SrTa4O11 [P6322], -1% uniaxial strain along [1-100] / PBEsol / calculated minimum vertical band gap: 3.712 eV
C3H9In [P42/n], at 3 GPa / HSE06+D3(BJ) / calculated minimum vertical band gap: 5.219 eV
C5FeS5 [C2/c, No. 15] / rVV10 / calculated minimum vertical band gap: 1.896 eV
HfGeO4 [P-4m2] / GW (G0W0 from PBE) / calculated minimum vertical band gap: 2.517 eV
Ag2HgGeTe4 [Pmn21, No. 31] / HSE12s / calculated minimum vertical band gap: 0.367 eV
C6H9N5Pd [P-1, No. 2] / optB88-vdW / calculated minimum vertical band gap: 2.985 eV
Cl [I4/m] / HSE06+D3 (remark: doubtful: two programs disagree under rev-vdW-DF2) / calculated minimum vertical band gap: 4.350 eV
C2H5N7O4 [P21/c], at 1 GPa / r²SCAN+rVV10 / calculated minimum vertical band gap: 2.478 eV
CaBi2O6 [P-31m, No. 162], -1% equibiaxial strain in (10-10) / MN15 / calculated minimum vertical band gap: 4.714 eV
AgNCO [Cmcm, No. 63], pressure: 8 GPa / HSE06+D3 / calculated minimum vertical band gap: 3.162 eV
Ga4AlBP6 [P3m1, No. 156] / r²SCAN0 / calculated minimum vertical band gap: 2.419 eV
C5H5FIN [P21/m, No. 11] / DD-RSH-CAM / calculated minimum vertical band gap: 4.722 eV